Computed values

Q: What does r2SCAN+rVV10 give for orthorhombic SrHfO$_{3}$(010) grown on tetragonal BaSrTi$_{2}$O$_{6}$(110) [perovskite (100)]?
A: The work of separation is 3.08 J/m², the shortest distance across is 1.94 Å and the interface dipole is -2.77 eV.